First-principles data

Q: What does r²SCAN give for CaLiGa3 in I-4m2?
A: The a is 4.202 Å, the c-axis length is 10.97 Å, the calculated density is 4.393 g/cc, the mean distance to the closest neighbouring atom is 2.669 Å, the minimum first-shell coordination distance d_min of Ga is 2.481 Å and the maximum first-shell Ga–neighbour separation r_max is 2.583 Å.

Task: estimate the HSE06+D3(BJ) result for VSeS in Pm (NM calculation).
Answer: calculated VBM–CBM gap 0.00 eV